HSE06 + transition-state theory with r2SCAN prefactors gives interstitial H in a-InGaZnO4 at a reduced density of 5.53 g/cm³ (168-atom cell, configuration 7) (remark: a learned potential made the glass; the activation energy is too high, to judge by measurements) a log₁₀(D / cm² s⁻¹) in charge state +1 at 100 °C of -17.0, a log₁₀(D / cm² s⁻¹) in charge state +1 at 200 °C of -13.7, a log₁₀(D / cm² s⁻¹) in charge state +1 at 300 °C of -11.5 and a log₁₀(D / cm² s⁻¹) in charge state +1 at 400 °C of -10.0. rev-vdW-DF2//r2SCAN+rVV10 predicts that AlEt3 adsorbed on α-cristobalite SiO2(101) with 4.9 Si-CH3 per nm² (0.61 intact molecules per nm²) (remark: not checked against measurements; counts from the monomer, though the vapour can be largely dimers) has an adsorbate binding energy Eb (more negative = stronger binding) of -0.54 eV. rev-vdW-DF2 predicts that the dissociation step *SiFCH3 → *CH3 + *SiF on the (110) facet of W (remark: not checked against measurements) has a reaction energy E_rxn, non-interacting separate adsorbates of -0.80 eV. harmonic transition-state theory on RPBE//rev-vdW-DF2 predicts that the reaction Ir(CH2CHCHCH2)(Cp)* → Ir(cyclo[CCHCHCHCH])(CH2CHCHCH2)* + H* on Ir(111) has a log10(k_rev/s⁻¹) at 300 °C, per site at unit coverages of -6.2 and a log10 of the reactive sticking coefficient at 300 °C of -12.1. harmonic transition-state theory on optB88-vdW//rev-vdW-DF2 gives the reaction dmpd* + O* → CH3C(CH2)CC(CH2)CH3* + OH* on Ru(10-11) (dmpd: 2,4-dimethylpentadienyl) (remark: the same calculation in rev-vdW-DF2 missed its lab check on barriers) a base-10 logarithm of the per-site forward rate constant in s⁻¹ at 200 °C and unit coverages of -0.4, a base-10 logarithm of the per-site forward rate constant in s⁻¹ at 300 °C and unit coverages of 2.0, a base-10 logarithm of the per-site forward rate constant in s⁻¹ at 400 °C and unit coverages of 3.7 and a log10(k_rev/s⁻¹) at 300 °C, per site at unit coverages of 2.6. r2SCAN-D4//ωB97X-D3(BJ) predicts that gaseous MoMeCl5 (name: pentachloro(methyl)molybdenum) (remark: not checked against measurements) has an ionisation energy (vertical) of 9.51 eV, an adiabatic ionisation energy to the rearranged cation of 6.98 eV, a VEA of 3.61 eV, an EA_ad of 3.97 eV and an anion vertical detachment energy of 3.98 eV. PBE0-D3(BJ)//ωB97X-D3(BJ) gives the gas-phase ion-pair formation e⁻ + In(CH2Ph)Cl2 → InCl2⁻ + CH2Ph⁺ + e⁻ (remark: not checked against measurements) a thermochemical onset at 0 K of 6.11 eV. r2SCAN+rVV10 gives Hf0.5Zr0.5O2 (polar orthorhombic Pca2₁) doped with Ga on 6.25% of the cation sublattice and charge-balanced by vacancies on 1.56% of O sites ((001)-oriented film at -3% epitaxial strain, biaxial, one Hf15Zr15Ga2O63 special quasirandom structure, uniform switching through the t-phase) a volume per cation site at the transition state of 31.97 Å³ and a calculated bandgap (at the transition state) of 4.18 eV. LAK on r2SCAN geometries gives an O atom (bonded to 2 Ga and 1 Zn; 3.21 Å from the defect) at interstitial H (charge +1; as a hydroxyl; nearest metals Ga at 2.4 Å, Ga at 2.4 Å, Ga at 2.9 Å, Ga at 3.1 Å and Ga at 3.7 Å) in amorphous Ga-Zn-O with Ga:Zn = 1:1 (remark: such values missed their lab check; a learned potential made the glass) a ¹⁷O quadrupole coupling C_Q (eQV_zz/h) of 5.76 MHz. ωB97M-V/C-PCM//B3LYP-D4 gives the aqueous oxidation of the Si-Si bond of Si(SiH3)(OH)2-SiH3 (a cluster model of silicon) by peracetic acid with HF (3 further explicit waters, etchant at 1 mol/L, its parts already together, an alternative to the lowest path found, multistep oxidation) (remark: this method missed its lab check) a Gibbs free energy of activation ΔG‡ at 25 °C for the greatest climb from the reactants or any previously reached minimum of 79.0 kJ/mol. r2SCAN+rVV10 predicts that a surface Rh atom (bonded to H and 9 Rh, and to Si of the adsorbate; 0.1 Å above the adsorbate-free surface's top heavy atom; one of 3 alike) beside reacted SiH4 (split into SiH (on Rh) and 3 × H (on Rh)) on bare (111)-oriented rhodium surface (1.01 nm⁻² coverage) (remark: other products may be lower) has a bond length d(Rh-H) of 1.78 Å, a min. Rh-Rh bond distance of 2.67 Å, an upper end of the Rh–Rh bond-length range of 2.76 Å and a Rh–Si bond length to the adsorbate of 2.28 Å. r2SCAN+rVV10 predicts that one CH4 molecule in methylated silica glass (SiCOH) with equal numbers of methyl groups and Si atoms (simulation cell Si22C22O33H66) (transition-state geometry, bottleneck of one simulation cell, centered 1.67 Å from the nearest atom of the unperturbed host, shortest guest–host contact 2.10 Å (H···H)) (remark: the glass is a bond-switching model) has a q_Bader(molecule) of 0.01 e, a largest bond distance within the molecule of 1.092 Å, a largest single-atom displacement of the glass network of 1.30 Å and a strain energy E_strain of the host glass of 0.37 eV. harmonic transition-state theory on r2SCAN+rVV10//rev-vdW-DF2 gives the reaction MoCl4* → MoCl3* + Cl* on Mo(110) precovered with 10.7 H per nm² (1.12 nm² cell) (remark: the same calculation in rev-vdW-DF2 missed its lab check on clean surfaces' barriers; it may split as it lands; may be too fast, as any rise to the separated fragments isn't counted) a log10 of the rate constant of the forward reaction in s⁻¹ at 200 °C of 9.3, a log10 of the rate constant of the forward reaction in s⁻¹ at 300 °C of 9.9 and a log10 of the rate constant of the forward reaction in s⁻¹ at 400 °C of 10.3. G0W0 from r2SCAN + r2SCAN relaxation energies gives As_O in HfO2 (P42/nmc) (remark: the host's gap may be too narrow; not converged with the cell's size; not checked against measurements) a trap level Et − Ev (5+/+) of 3.55 eV and a trap level Et − Ev (+/-) of 3.81 eV. rev-vdW-DF2 predicts that the band of the Si-C stretch of CH bonded to C and Si (mixed with the motion of the slab's own bonds; 2 modes per cell) at the reacting site after the step C2H2(g) → C2H2* (at the two atoms of one dimer (bare Si and bare Si)) on otherwise H-covered 3C-SiC(001)-2×1 (1.5 nm² per periodic cell) (remark: the product may have lower forms) has an average bond length for the stretching mode of 1.911 Å. r2SCAN+rVV10 predicts that bilayer H-MoTe2 with 3R-type AbA BcB stacking (stacking order: bottom → top, anions: uppercase, applied field: D/ε0 out of plane, positive direction: up, geometry: fixed) (remark: not checked against measurements) has an electronic polarizability per area α⊥/ε_0 (from the slope of the potential step versus applied field) of 12.56 Å. PBEsol predicts that substitutional Mg on the Al site at the Σ5(310)[001] symmetric tilt grain boundary of CsCl-type RuAl (1.18 solutes per nm² of boundary) (remark: not checked against measurements) has a segregation energy from the same sort of site in bulk RuAl (negative if bound) at the most stable site of -1.05 eV. scalar-relativistic ωB97M-V predicts that an isolated pair of neutral Xe and Ir atoms (lowest electronic state found, head-on collision, by centre-of-mass energy) (remark: not checked against measurements) has a distance of closest approach at 300 eV of 1.026 Å, a distance of closest approach at 1000 eV of 0.768 Å and a distance of closest approach at 3000 eV of 0.565 Å. HSE06 predicts that Pd2As (Cmc21) (r²SCAN geometry, a < c < b setting) has an areal ballistic conductance for transport normal to the (111) plane of 0.271 ×10¹⁵ S/m². PBEsol predicts that the Σ49 (853)[-111] symmetric tilt grain boundary in diamond-cubic Si (remark: from thin grains and few k-points, so it can be tenths of an eV off; a lower structure may exist; may depend on the cell's size) has a highest occupied level relative to the bulk valence band maximum of -0.11 eV and a lowest empty level referenced to the bulk CBM of 0.15 eV. ωB97X-D3(BJ) gives gaseous IrF2(NH2)⁻ (doublet, anion of: amidodifluoroiridium) a net Hirshfeld charge on the Ir atom of 0.00 e, a Hirshfeld charge on each F atom of -0.38 e, an amido ligand charge (Hirshfeld) of -0.25 e, an Ir Hirshfeld spin population of 0.88, a Hirshfeld spin population on each F atom of 0.07 and a spin population of the amido fragment from Hirshfeld analysis of -0.01. r2SCAN gives the Si adatom on Pd2Si(10-11) (Fe2P-type, Pd-terminated) (bulk-terminated, minimum-surface-energy termination) (remark: this method missed its lab check on pure metals' adatoms; the crystal distorts easily, so it may depend on the cell; the path runs obliquely to this direction) an Em∥, migration barrier in the [010] direction of 0.68 eV, an activation energy Q for [010] diffusion, formation plus migration, at exact stoichiometry and 300 °C of 1.46 eV, a migration barrier across [010] of 0.68 eV and a Q⊥ (E_f + Em) for diffusion perpendicular to [010], stoichiometric crystal at 300 °C of 1.46 eV. RPBE on rescaled r2SCAN geometries gives a single H atom inserted into amorphous Ta2N (in one cell, at the highest saddle of the easiest endless path, with nearby atoms Ta 2.04, Ta 2.05, N 2.09, N 2.14, Ta 2.22, Ta 2.27, Ta 2.46 Å away, without zero-point energy) (remark: not checked against measurements; for H in metallic glasses such barriers are mostly above the measured ones; a learned potential made the glass) an energy barrier to permeation per permeating atom measured from gas-phase H2 of 0.53 eV and a diffusion energy barrier of 0.80 eV. B3LYP-D4/C-PCM gives the oxidation of the Si-Si linkage in Si(SiH3)2F-SiH3 (a molecular model of silicon) in aqueous media with H2O2 as the oxidant (stepwise oxidative pathway, 1 M etchant, 3 added explicit waters) (remark: this method missed its lab check) a Gibbs free energy increase at 25 °C between the two points that define the ωB97M-V barrier of 75.8 kJ/mol. r2SCAN with HSE06 band edges predicts that interstitial Cl in rhombohedral BaTiO3 (R3m) (with the pure elements as reservoirs) (remark: a lower state may be missing; the guest may have taken a host atom's site; not checked against measurements) has a formation energy (EF = Eg/2) of 3.64 eV and an equilibrium charge state for a mid-gap Fermi level of 1 e. ωB97M-V//ωB97X-D3(BJ) predicts that the gas-phase dissociative electron attachment e⁻ + WPhF5 → WPhF4 + F⁻ (remark: not checked against measurements) has a thermochemical onset at 0 K of 0.65 eV. r2SCAN+rVV10 gives an isolated slab with 8 metal-atom layers built from bulk P42/nmc Hf0.5Zr0.5O2 in the (112) orientation (indexing basis (a, b, c) = (3.6, 3.6, 5.2) Å, interleaved Hf and Zr planes, 2×1 surface mesh, both faces bare) (remark: not checked against measurements; it may have no barrier to the lower form; only metastable; the k-mesh can miss a band edge) an electron affinity from the bulk CBM, averaged over both surfaces of 2.36 eV. r2SCAN predicts that an O atom (bonded to 2 In and 2 Zn; 3.51 Å from the defect) at interstitial H (charge -1; as H on metal; nearest metals Zn at 1.7 Å, Zn at 1.8 Å, In at 2.7 Å, Zn at 2.7 Å and Zn at 2.9 Å) in amorphous In-Zn-O with In:Zn = 1:3 (remark: not checked against measurements; a learned potential made the glass; usually not the lowest form at this charge; without the cell's charged background, about 0.2 eV higher per unit of positive charge; with the core hole its sign may differ) has an O 1s binding energy shift in the initial-state approximation, relative to the O mean in the pristine film of 0.20 eV and an initial-state contribution to the O 1s binding energy shift, referenced to the same atom with no defect present of -0.25 eV. transition-state theory on r2SCAN+rVV10 gives the reaction Si-H + H2O → Si-OH + H2 of one molecule with one Si-H bond in hydrogenated amorphous SiCN with 39 atomic percent hydrogen (simulated as Si36N22C28H54) (for one typical Si–H bond of length 1.49 Å, with Si bound to 1 H and 3 C and the departing H bound to 1 Si) (remark: not checked against measurements; the glass is a bond-switching model; no tunnelling or back reaction) a log10(A/s⁻¹) at 900 °C (ZPE term included in A) of 12.6. RPBE on rescaled r2SCAN geometries predicts that an unsupported (111) film with a thickness of 0.76 nm, made of RuSi (Pm-3m) (9 atomic layers thick, Si-terminated top and bottom, current in the [1-21] direction at 300 K) (remark: not checked against measurements) has a ballistic conductance per unit width G/W of 7.06 G₀/nm, a ballistic conductance normalised to cross-sectional area of 0.714 ×10¹⁵ S/m², a bulk-normalized ballistic conductance per area of 1.61 and an electrical conductivity normalized to the bulk value for the same constant relaxation time of 0.796. HSE06-D3(BJ)//r2SCAN+rVV10 with a ωB97M-V cluster correction predicts that the etch step (*N)2(*NH)SiF + H2O(g) → (*N)2SiF(OH)···*NH2 (H2O adding across the Si-N back bond (to *NH); biaxially strained by -4%) on (0001) surface of β-Si3N4 terminated by NH2 (6.0 nm⁻²) and NH (6.0 nm⁻²) (A_cell = 1.38 nm²) (remark: r2SCAN+rVV10 missed its lab check on barriers) has an Ea (from the adsorbed state) of 2.04 eV, a transition-state energy relative to the separated reactants of 1.62 eV and a backward barrier of 0.86 eV. r2SCAN gives an O atom (bonded to 1 Ga and 3 Zn; 3.62 Å from the defect) at an O vacancy holding one H (charge -1; as H on metal; the missing O was bonded to 1 In, 1 Ga and 2 Zn; nearest metals Ga at 1.5 Å, Zn at 1.9 Å, Zn at 2.6 Å, In at 2.7 Å and Ga at 3.6 Å) in In-Ga-Zn oxide (amorphous, 1:3:2 metal atomic ratio) (remark: not checked against measurements; a learned potential made the glass; it may ionize in a larger cell; metals trap two of the electrons, and in HSE06 such forms are almost never as stable as charge +1; without the cell's charged background, about 0.2 eV higher per unit of positive charge; with the core hole its sign may differ) an O 1s binding energy shift in the initial-state approximation, relative to the O mean in the pristine film of -0.05 eV and an initial-state contribution to the O 1s binding energy shift, referenced to the same atom with no defect present of -0.46 eV.